r2SCAN gives TaTi3C4 in #65 an intraband plasma frequency of 5.29 eV, an rms Fermi velocity ⟨v_F²⟩^(1/2) of 7.09 ×10⁵ m/s, a ρ0λ product of 12.6 ×10⁻¹⁶ Ω m², a lowest plasma frequency ωp of 5.28 eV, a highest plasma frequency ωp in any direction of 5.30 eV and a ρ0λ along the best axis of 12.6 ×10⁻¹⁶ Ω m².